{"formula": "Rb4CuSi2O7", "sg": "No. 2", "case": "neutral missing oxygen atom (site 4 of 4), 28-site supercell, all Δμ = 0 relative to the elemental phases", "xc": "r2SCAN+D4", "remark": "doubtful: it includes the strain energy of another functional's geometry", "formation energy E_f [eV]": 5.08}
{"formula": "Mo4As3P", "sg": "No. 6", "case": "neutral arsenic self-interstitial, 32-site supercell, all Δμ = 0 relative to the elemental phases", "xc": "r²SCAN", "formation energy E_f [eV]": 4.05}